DFT results

Task: estimate the r²SCAN result for SnSi₃ (P-4m2) (biaxial ε_∥ = -0.75%, (001) plane).
Answer: ε_⊥ (normal to the (001) plane) 0.574 %

Task: estimate the GGA-PBEsol result for GaB₂N₂P (I-4m2) (biaxial ε_∥ = +3.6%, (001) plane).
Answer: ε_⊥ (normal to the (001) plane) -2.388 %